Simulation summary

* AsIn, tellurium on the arsenic site (Te_As), defects of charge +1 at 1 × 10²⁰ cm⁻³, no scattering by free electrons or holes: r2SCAN + T-matrix and Boltzmann transport (remark: this method missed its lab check on dopants that give free carriers; the defect's scattering is probably a little low; the host's gap nearly or wholly closes in this functional) average phonon-defect relaxation rate 1/τ at 0.5 THz, force-constant change only 0.015 ns⁻¹, average phonon-defect relaxation rate 1/τ at 1 THz, force-constant change only 0.96 ns⁻¹, average phonon-defect relaxation rate 1/τ at 1.5 THz, force-constant change only 16 ns⁻¹, average phonon-defect relaxation rate 1/τ at 2 THz, force-constant change only 7.9 ns⁻¹
* 4H-SiC (P63mc), Zn on Si's site, 4H polytype, hexagonal (h) Si site, charge -2, no free-carrier scattering, 1e20 defects/cm³: HSE06 (partly with r2SCAN force constants) + T-matrix and Boltzmann transport (remark: the same calculation in r2SCAN missed its lab check on dopants that give free carriers; the defect's scattering is probably a little low; from a small supercell, whose images affect the defect strongly) average phonon-defect relaxation rate 1/τ at 2 THz, force-constant change only 0.040 ns⁻¹, average phonon-defect relaxation rate 1/τ at 3 THz, force-constant change only 0.21 ns⁻¹, average phonon-defect relaxation rate 1/τ at 4 THz, force-constant change only 0.76 ns⁻¹, average phonon-defect relaxation rate 1/τ at 6 THz, force-constant change only 10 ns⁻¹, average phonon-defect relaxation rate 1/τ at 8 THz, force-constant change only 110 ns⁻¹, average phonon-defect relaxation rate 1/τ at 12 THz, force-constant change only 76 ns⁻¹
* AlN, germanium on the aluminum site (Ge_Al), defects of charge +1 at 1 × 10²⁰ cm⁻³, no scattering by free electrons or holes: HSE06 (partly with r2SCAN force constants) + T-matrix and Boltzmann transport (remark: the same calculation in r2SCAN missed its lab check on dopants that give free carriers; the defect's scattering is probably a little low) average phonon-defect relaxation rate 1/τ at 2 THz, force-constant change only 0.014 ns⁻¹, average phonon-defect relaxation rate 1/τ at 3 THz, force-constant change only 0.090 ns⁻¹, average phonon-defect relaxation rate 1/τ at 4 THz, force-constant change only 0.29 ns⁻¹, average phonon-defect relaxation rate 1/τ at 6 THz, force-constant change only 1.6 ns⁻¹, average phonon-defect relaxation rate 1/τ at 8 THz, force-constant change only 8.9 ns⁻¹, average phonon-defect relaxation rate 1/τ at 12 THz, force-constant change only 11 ns⁻¹
* β-Si3N4 (P63/m), Sn on Si's site, neutral, 1e20 defects/cm³: r2SCAN + T-matrix and Boltzmann transport (remark: this method missed its lab check; this method makes the pure crystal's conductivity far too high) average phonon-defect relaxation rate 1/τ at 2 THz, force-constant change only 0.43 ns⁻¹, average phonon-defect relaxation rate 1/τ at 3 THz, force-constant change only 6.0 ns⁻¹, average phonon-defect relaxation rate 1/τ at 4 THz, force-constant change only 10 ns⁻¹, average phonon-defect relaxation rate 1/τ at 6 THz, force-constant change only 85 ns⁻¹, average phonon-defect relaxation rate 1/τ at 8 THz, force-constant change only 130 ns⁻¹, average phonon-defect relaxation rate 1/τ at 12 THz, force-constant change only 97 ns⁻¹
* wurtzite GaN (P63mc), Au on Ga's site, charge +1, 3 unpaired electrons, no free-carrier scattering, 1e20 defects/cm³: HSE06 (partly with r2SCAN force constants) + T-matrix and Boltzmann transport (remark: the same calculation in r2SCAN missed its lab check on dopants that give free carriers; the defect's scattering is probably a little low; leaves out scattering by the defect's spin or reorientation; from a small supercell, whose images affect the defect strongly) average phonon-defect relaxation rate 1/τ at 1 THz, force-constant change only 0.039 ns⁻¹, average phonon-defect relaxation rate 1/τ at 1.5 THz, force-constant change only 0.23 ns⁻¹, average phonon-defect relaxation rate 1/τ at 2 THz, force-constant change only 0.94 ns⁻¹, average phonon-defect relaxation rate 1/τ at 3 THz, force-constant change only 13 ns⁻¹, average phonon-defect relaxation rate 1/τ at 4 THz, force-constant change only 97 ns⁻¹, average phonon-defect relaxation rate 1/τ at 6 THz, force-constant change only 49 ns⁻¹
* GaInO4Zn (R3m), gold on the zinc site (Au_Zn), ordered approximant, net defect charge +1 e, 1×10²⁶ defects/m³, e-ph scattering omitted: r2SCAN + T-matrix and Boltzmann transport (remark: this method missed its lab check on dopants that give free carriers; the defect's scattering is probably a little low; the real, disordered material conducts heat much less well) average phonon-defect relaxation rate 1/τ at 0.5 THz, force-constant change only 0.018 ns⁻¹, average phonon-defect relaxation rate 1/τ at 1 THz, force-constant change only 0.29 ns⁻¹, average phonon-defect relaxation rate 1/τ at 1.5 THz, force-constant change only 1.7 ns⁻¹, average phonon-defect relaxation rate 1/τ at 2 THz, force-constant change only 6.5 ns⁻¹, average phonon-defect relaxation rate 1/τ at 3 THz, force-constant change only 55 ns⁻¹, average phonon-defect relaxation rate 1/τ at 4 THz, force-constant change only 55 ns⁻¹
* zinc-blende BP (F-43m), ruthenium on the boron site (Ru_B), defects of charge +1 at 1 × 10²⁰ cm⁻³, no scattering by free electrons or holes: PBEsol (partly with r2SCAN force constants) + T-matrix and Boltzmann transport (remark: the same calculation in r2SCAN missed its lab check on dopants that give free carriers; from a small supercell, whose images affect the defect strongly) average phonon-defect relaxation rate 1/τ at 1.5 THz, force-constant change only 0.034 ns⁻¹, average phonon-defect relaxation rate 1/τ at 2 THz, force-constant change only 0.11 ns⁻¹, average phonon-defect relaxation rate 1/τ at 3 THz, force-constant change only 0.58 ns⁻¹, average phonon-defect relaxation rate 1/τ at 4 THz, force-constant change only 2.1 ns⁻¹, average phonon-defect relaxation rate 1/τ at 6 THz, force-constant change only 130 ns⁻¹, average phonon-defect relaxation rate 1/τ at 8 THz, force-constant change only 110 ns⁻¹
* InP, iodine on the phosphorus site (I_P), defects of charge +2 at 1 × 10²⁰ cm⁻³, no scattering by free electrons or holes: PBEsol (partly with r2SCAN force constants) + T-matrix and Boltzmann transport (remark: the same calculation in r2SCAN missed its lab check on dopants that give free carriers; the defect's scattering is probably a little low) average phonon-defect relaxation rate 1/τ at 0.5 THz, force-constant change only 0.093 ns⁻¹, average phonon-defect relaxation rate 1/τ at 1 THz, force-constant change only 3.7 ns⁻¹, average phonon-defect relaxation rate 1/τ at 1.5 THz, force-constant change only 64 ns⁻¹, average phonon-defect relaxation rate 1/τ at 2 THz, force-constant change only 59 ns⁻¹, average phonon-defect relaxation rate 1/τ at 3 THz, force-constant change only 45 ns⁻¹
* beta-Ga2O3, gold on the gallium site (Au_Ga), octahedrally coordinated Ga site, q = +2, defect density 1e20 cm⁻³, without phonon-carrier scattering: PBEsol (partly with r2SCAN force constants) + T-matrix and Boltzmann transport (remark: the same calculation in r2SCAN missed its lab check on dopants that give free carriers; the defect's scattering is probably a little low; the longest shear waves are probably too slow) average phonon-defect relaxation rate 1/τ at 1 THz, force-constant change only 0.35 ns⁻¹
* AsGa, gold on the gallium site (Au_Ga), defects of charge -2 at 1 × 10²⁰ cm⁻³, no scattering by free electrons or holes: HSE06 (partly with r2SCAN force constants) + T-matrix and Boltzmann transport (remark: the same calculation in r2SCAN missed its lab check on dopants that give free carriers; the defect's scattering is probably a little low; from a small supercell, whose images affect the defect strongly) average phonon-defect relaxation rate 1/τ at 0.5 THz, force-constant change only 0.018 ns⁻¹, average phonon-defect relaxation rate 1/τ at 1 THz, force-constant change only 0.42 ns⁻¹, average phonon-defect relaxation rate 1/τ at 1.5 THz, force-constant change only 12 ns⁻¹, average phonon-defect relaxation rate 1/τ at 2 THz, force-constant change only 72 ns⁻¹, average phonon-defect relaxation rate 1/τ at 3 THz, force-constant change only 55 ns⁻¹, average phonon-defect relaxation rate 1/τ at 4 THz, force-constant change only 2.6 ns⁻¹
* zinc-blende AlP, zirconium on the aluminum site (Zr_Al), defects of charge +1 at 1 × 10²⁰ cm⁻³, no scattering by free electrons or holes: PBEsol (partly with r2SCAN force constants) + T-matrix and Boltzmann transport (remark: the same calculation in r2SCAN missed its lab check on dopants that give free carriers; the defect's scattering is probably a little low; from a small supercell, whose images affect the defect strongly) average phonon-defect relaxation rate 1/τ at 1 THz, force-constant change only 0.40 ns⁻¹, average phonon-defect relaxation rate 1/τ at 1.5 THz, force-constant change only 2.5 ns⁻¹, average phonon-defect relaxation rate 1/τ at 2 THz, force-constant change only 11 ns⁻¹, average phonon-defect relaxation rate 1/τ at 3 THz, force-constant change only 140 ns⁻¹, average phonon-defect relaxation rate 1/τ at 4 THz, force-constant change only 84 ns⁻¹, average phonon-defect relaxation rate 1/τ at 6 THz, force-constant change only 46 ns⁻¹
* cubic BAs (F-43m), interstitial Cu, charge +1, no free-carrier scattering, 1e20 defects/cm³: PBEsol (partly with r2SCAN force constants) + T-matrix and Boltzmann transport (remark: the same calculation in r2SCAN missed its lab check on dopants that give free carriers) average phonon-defect relaxation rate 1/τ at 1.5 THz, force-constant change only 0.10 ns⁻¹, average phonon-defect relaxation rate 1/τ at 2 THz, force-constant change only 0.38 ns⁻¹, average phonon-defect relaxation rate 1/τ at 3 THz, force-constant change only 3.0 ns⁻¹, average phonon-defect relaxation rate 1/τ at 4 THz, force-constant change only 23 ns⁻¹, average phonon-defect relaxation rate 1/τ at 6 THz, force-constant change only 43 ns⁻¹, average phonon-defect relaxation rate 1/τ at 8 THz, force-constant change only 59 ns⁻¹
* rutile O2Sn, germanium on the tin site (Ge_Sn), 1 × 10²⁰ neutral defects per cubic centimeter: r2SCAN + T-matrix and Boltzmann transport (remark: this method missed its lab check) average phonon-defect relaxation rate 1/τ at 1.5 THz, force-constant change only 0.16 ns⁻¹, average phonon-defect relaxation rate 1/τ at 2 THz, force-constant change only 0.49 ns⁻¹, average phonon-defect relaxation rate 1/τ at 3 THz, force-constant change only 3.9 ns⁻¹, average phonon-defect relaxation rate 1/τ at 4 THz, force-constant change only 15 ns⁻¹, average phonon-defect relaxation rate 1/τ at 6 THz, force-constant change only 26 ns⁻¹, average phonon-defect relaxation rate 1/τ at 8 THz, force-constant change only 68 ns⁻¹
* bixbyite In2O3 (Ia-3), palladium on the indium site (Pd_In), In position of site symmetry S6, defect charge +1, defect density 1E20/cm³, electron-phonon scattering not included: PBEsol (partly with r2SCAN force constants) + T-matrix and Boltzmann transport (remark: the same calculation in r2SCAN missed its lab check on dopants that give free carriers; the defect's scattering is probably a little low) average phonon-defect relaxation rate 1/τ at 0.5 THz, force-constant change only 0.022 ns⁻¹, average phonon-defect relaxation rate 1/τ at 1 THz, force-constant change only 0.29 ns⁻¹, average phonon-defect relaxation rate 1/τ at 1.5 THz, force-constant change only 1.2 ns⁻¹, average phonon-defect relaxation rate 1/τ at 2 THz, force-constant change only 3.6 ns⁻¹, average phonon-defect relaxation rate 1/τ at 3 THz, force-constant change only 25 ns⁻¹, average phonon-defect relaxation rate 1/τ at 4 THz, force-constant change only 38 ns⁻¹
* OZn, iron on the zinc site (Fe_Zn), q = +1, S = 5/2, without phonon–carrier scattering, n_def = 1×10²⁰ cm⁻³: r2SCAN + T-matrix and Boltzmann transport (remark: this method missed its lab check on dopants that give free carriers; the defect's scattering is probably a little low; leaves out scattering by the defect's spin or reorientation) average phonon-defect relaxation rate 1/τ at 1.5 THz, force-constant change only 0.26 ns⁻¹, average phonon-defect relaxation rate 1/τ at 2 THz, force-constant change only 0.84 ns⁻¹, average phonon-defect relaxation rate 1/τ at 3 THz, force-constant change only 8.3 ns⁻¹, average phonon-defect relaxation rate 1/τ at 4 THz, force-constant change only 13 ns⁻¹
* C (Fd-3m), interstitial Fe, neutral, 2 unpaired electrons, 1e20 defects/cm³: HSE06 (partly with r2SCAN force constants) + T-matrix and Boltzmann transport (remark: the same calculation in r2SCAN missed its lab check; leaves out scattering by the defect's spin or reorientation; from a small supercell, whose images affect the defect strongly) average phonon-defect relaxation rate 1/τ at 4 THz, force-constant change only 2.8 ns⁻¹, average phonon-defect relaxation rate 1/τ at 6 THz, force-constant change only 22 ns⁻¹, average phonon-defect relaxation rate 1/τ at 8 THz, force-constant change only 120 ns⁻¹, average phonon-defect relaxation rate 1/τ at 12 THz, force-constant change only 220 ns⁻¹, average phonon-defect relaxation rate 1/τ at 16 THz, force-constant change only 200 ns⁻¹, average phonon-defect relaxation rate 1/τ at 24 THz, force-constant change only 190 ns⁻¹
* MgO, chlorine on the oxygen site (Cl_O), defects of charge +1 at 1 × 10²⁰ cm⁻³, no scattering by free electrons or holes: HSE06 (partly with r2SCAN force constants) + T-matrix and Boltzmann transport (remark: the same calculation in r2SCAN missed its lab check on dopants that give free carriers; the defect's scattering is probably a little low) average phonon-defect relaxation rate 1/τ at 2 THz, force-constant change only 0.093 ns⁻¹, average phonon-defect relaxation rate 1/τ at 3 THz, force-constant change only 0.64 ns⁻¹, average phonon-defect relaxation rate 1/τ at 4 THz, force-constant change only 2.6 ns⁻¹, average phonon-defect relaxation rate 1/τ at 6 THz, force-constant change only 27 ns⁻¹, average phonon-defect relaxation rate 1/τ at 8 THz, force-constant change only 180 ns⁻¹, average phonon-defect relaxation rate 1/τ at 12 THz, force-constant change only 200 ns⁻¹
* Si, chromium at a substitutional site (Cr_Si), neutral defect with 2 unpaired electrons, concentration 1 × 10²⁰ cm⁻³: PBEsol (partly with r2SCAN force constants) + T-matrix and Boltzmann transport (remark: the same calculation in r2SCAN missed its lab check; leaves out scattering by the defect's spin or reorientation; from a small supercell, whose images affect the defect strongly) average phonon-defect relaxation rate 1/τ at 1 THz, force-constant change only 0.25 ns⁻¹, average phonon-defect relaxation rate 1/τ at 1.5 THz, force-constant change only 1.4 ns⁻¹, average phonon-defect relaxation rate 1/τ at 2 THz, force-constant change only 5.8 ns⁻¹, average phonon-defect relaxation rate 1/τ at 3 THz, force-constant change only 210 ns⁻¹, average phonon-defect relaxation rate 1/τ at 4 THz, force-constant change only 130 ns⁻¹, average phonon-defect relaxation rate 1/τ at 6 THz, force-constant change only 95 ns⁻¹
* α-Al2O3, nitrogen on the oxygen site (N_O), defect charge +5, off-center N resembling an interstitial next to a vacancy, scattering by free carriers excluded, 1e20 defects per cm³: PBEsol (partly with r2SCAN force constants) + T-matrix and Boltzmann transport (remark: the same calculation in r2SCAN missed its lab check on dopants that give free carriers; the defect's scattering is probably a little low) average phonon-defect relaxation rate 1/τ at 2 THz, force-constant change only 4.1 ns⁻¹, average phonon-defect relaxation rate 1/τ at 3 THz, force-constant change only 23 ns⁻¹, average phonon-defect relaxation rate 1/τ at 4 THz, force-constant change only 130 ns⁻¹, average phonon-defect relaxation rate 1/τ at 6 THz, force-constant change only 370 ns⁻¹, average phonon-defect relaxation rate 1/τ at 8 THz, force-constant change only 340 ns⁻¹, average phonon-defect relaxation rate 1/τ at 12 THz, force-constant change only 330 ns⁻¹
* Ge, silicon at a substitutional site (Si_Ge), 1 × 10²⁰ neutral defects per cubic centimeter: PBEsol (partly with r2SCAN force constants) + T-matrix and Boltzmann transport (remark: the same calculation in r2SCAN missed its lab check; the host's gap nearly or wholly closes in this functional) average phonon-defect relaxation rate 1/τ at 0.5 THz, force-constant change only 0.00030 ns⁻¹, average phonon-defect relaxation rate 1/τ at 1 THz, force-constant change only 0.0062 ns⁻¹, average phonon-defect relaxation rate 1/τ at 1.5 THz, force-constant change only 0.077 ns⁻¹, average phonon-defect relaxation rate 1/τ at 2 THz, force-constant change only 1.4 ns⁻¹, average phonon-defect relaxation rate 1/τ at 3 THz, force-constant change only 4.5 ns⁻¹, average phonon-defect relaxation rate 1/τ at 4 THz, force-constant change only 0.029 ns⁻¹